| compound | system | theory | remark | ruthenium 3d5/2 electron binding energy below the Fermi level after calibration against a single experimental peak [eV] | Ru 3d5/2 core-level shift with respect to the substrate line [eV] | initial-state contribution to the Ru 3d5/2 core-level shift relative to the substrate peak [eV] | final-state (screening) contribution to the Ru 3d5/2 binding energy shift from the substrate line [eV] |
|---|---|---|---|---|---|---|---|
| 0.25 ML O(hcp)/Ru(0001)-(2×2) | surface Ru atom (bonded to 9 Ru, and to Br of the adsorbate; 1.2 Å below the adsorbate-free surface's top heavy atom; one of 4 alike) beside reacted SiBr4 (split into Br2Si (on O and Ru) and 2 × Br (on Ru)), 0.99 nm⁻² coverage | r²SCAN ΔSCF on r²SCAN+rVV10 geometries | its lab check passed, but had no case like this; other products may be lower | 279.62 | -0.38 | -0.31 | -0.07 |